1. high-temperature tetragonal niobium oxide phosphate, under biaxial strain of +0.8% in the (100) plane: HSE06 hybrid DFT (remark: without LO-TO splitting) highest zone-center phonon 1184 cm⁻¹
2. PtMn2W in P4/mmm, +1.6% [110] uniaxial strain: PET-OMat-S (machine-learned potential) (remark: without LO-TO splitting) highest zone-center phonon 240 cm⁻¹
3. Cs2PoI6 in I4/m, under biaxial strain of +3% in the (001) plane: r2SCAN meta-GGA (remark: without LO-TO splitting) highest zone-center phonon 137 cm⁻¹
4. ordered Ga0.125Al0.875Sb in P3m1: GGA-PBEsol (remark: without LO-TO splitting) highest zone-center phonon 326 cm⁻¹
5. In2Ag in R-3m: r2SCAN meta-GGA (remark: without LO-TO splitting) highest zone-center phonon 115 cm⁻¹
6. Ag6AsPS8 in Pm, -1.6% [100] uniaxial strain: r2SCAN meta-GGA (remark: without LO-TO splitting) highest zone-center phonon 515 cm⁻¹
7. Fr2WOCl5 in I4mm, at 2 GPa: r2SCAN meta-GGA (remark: without LO-TO splitting) highest zone-center phonon 966 cm⁻¹
8. bismuth oxytelluride in I4/mmm: HSE06 hybrid DFT (remark: without LO-TO splitting) highest zone-center phonon 399 cm⁻¹
9. ordered In0.25Al0.75As0.25Sb0.75 in R3m: HSE06 hybrid DFT (remark: without LO-TO splitting) highest zone-center phonon 356 cm⁻¹
10. Heusler InAu2Ti: PET-OMAD-S (machine-learned potential) (remark: without LO-TO splitting) highest zone-center phonon 150 cm⁻¹
11. Al6P2AsSb3 in P3m1, in the Ga6P2AsSb3 lattice: SevenNet-l3i5 (machine-learned potential) (remark: without LO-TO splitting) highest zone-center phonon 416 cm⁻¹
12. BaAg2P4 in Fddd: GGA-PBEsol (remark: without LO-TO splitting) highest zone-center phonon 432 cm⁻¹
13. InCuNi in F-43m: GGA-PBEsol (remark: without LO-TO splitting) highest zone-center phonon 226 cm⁻¹
14. BaPd2Sn2 in C2/m, +2.4% uniaxial strain along [100], other dimensions held: r2SCAN meta-GGA (remark: without LO-TO splitting) highest zone-center phonon 177 cm⁻¹
15. SeOF2 in P21/m, at 1 GPa: r2SCAN+D3(BJ) (remark: without LO-TO splitting) highest zone-center phonon 1030 cm⁻¹
16. SnAu6W in P4/mmm: GGA-PBEsol (remark: without LO-TO splitting) highest zone-center phonon 145 cm⁻¹